DFT results

| compound | symmetry | case | method | remark | net spin within the atom's Voronoi cell [electrons] |
|---|---|---|---|---|---|
| diamond cubic Si | Fd3̄m | fluorine-platinum pair (Fᵢ–Pt_Si), charge 0, spin 1/2, about Cs symmetry, nucleus: Si with 1 F at 1.85 Å, 1 Pt at 2.25 Å and 2 Si at 2.34 Å, 2.25 Å from the atom with the most spin | DD-PBE0 on HSE06 geometries | sensitive to the k-mesh | 0.022 |